First-principles data

Compound	System	Method	Remark	Transition level above valence band of Si0.5Ge0.5 (-1/-2) [eV]	Transition level below conduction band of Si0.5Ge0.5 (-1/-2) [eV]	Transition level above valence band of amorphous SiO2 (-1/-2) [eV]	Transition level below conduction band of amorphous SiO2 (-1/-2) [eV]
V_Si near the interface of SiO2 on strain-relaxed Si0.5Ge0.5(001)	at a depth of 4.9 Å in the Si0.5Ge0.5 from interface 2, with 2 Ge + 2 Si as nearest neighbors	DFT-HSE06	one site in one model; one charge is only metastable; the defect moves or rebonds away from this site; a nearby site is lower; a lower state of another sort isn't counted; its rebonding leaves an atom further out short of a bond; this method missed its lab check	-0.08	1.01	4.17	3.30